DFT results

Ta3Mo2CrN6 (P3m1) by MACE-MPA-0 (machine-learned potential) => single-crystal elastic constant C44 136.3 GPa
intermetallic CoCu₃Al₄ (P3m1) by PET-OMat-S (machine-learned potential) => single-crystal elastic constant C44 33.86 GPa, Poisson's ratio (Hill) 0.343, polycrystalline longitudinal elastic wave velocity vl 5.410 km/s, transverse wave speed cT in a polycrystalline solid 2.643 km/s, Debye temperature ΘD from the average sound velocity 370.2 K
Na₃N (trisodium nitride) (P6₃/mmc) by PET-OMAD-S (machine-learned potential) (remark: doubtful: the cell is unstable against strain in DFT) => single-crystal elastic constant C44 14.39 GPa, Poisson's ratio (Hill) 0.371
wurtzite aluminium nitride by SevenNet-l3i5 (machine-learned potential) => single-crystal elastic constant C44 109.9 GPa, Poisson's ratio (Hill) 0.257, Vickers hardness (empirical model) 17.34 GPa, polycrystalline longitudinal elastic wave velocity vl 10.47 km/s, transverse wave speed cT in a polycrystalline solid 5.989 km/s, Debye temperature ΘD from the average sound velocity 901.0 K [expt.: C44 118 GPa (hexagonal, single crystal, 298 K), Poisson's ratio 0.237 (ceramic), Vickers hardness 1200 kgf/mm², or 11.77 GPa (hexagonal), longitudinal speed of sound 10400 m/s (single crystal, thickness extensional mode), transverse speed of sound 6.27 km/s (typical polycrystalline ceramic, density 3.23 g/cm3), Debye temperature 950 K (hexagonal, from elastic constants, from polycrystalline elastic constants)]